DFT results

HfSnO4 in Cmmm, -4.5% biaxial strain parallel to (001)
functional: DD-r2SCANH
computed smallest direct gap: 5.407 eV

MgSnO3 in R32
functional: B3PW91
computed smallest direct gap: 4.401 eV

HgBr2 in P3m1
functional: DD-RSH-CAM
computed smallest direct gap: 3.551 eV
experiment: HgBr2 (Cmc21): band gap = 3.6 eV

CaLa2TiO6 in R-3
functional: HSE06 hybrid DFT
computed smallest direct gap: 5.077 eV

SnSiO4 in I-4, +4.5% biaxial strain in the (001) plane, other dimensions held
functional: HSE06 hybrid DFT
computed smallest direct gap: 5.215 eV
strain energy Es: 8.242 meV/atom
mean in-plane normal stress in the tension-positive convention: 1.846 GPa

NaBaAgHfSe4 in I-4
functional: GGA-PBEsol
computed smallest direct gap: 1.439 eV

Cu2TiS3 in C2/m, on the lattice of Cu2HfS3
functional: vdW-DF3-opt2
computed smallest direct gap: 0.544 eV

Mg2Zn2STe3 in Pmm2, on the lattice of Mg2Cd2STe3
functional: PBEsol0+SOC
computed smallest direct gap: 2.338 eV